formula  case  functional  net spin on the atom (in its Voronoi cell) [electrons]
wurtzite zinc(II) oxide  palladium substituting for zinc, charge +1, spin 3/2, about C3v symmetry, nucleus: Pd with 4 O at 2.03 to 2.06 Å, part of the defect and with the most spin  PBEsol on HSE06 geometries  1.508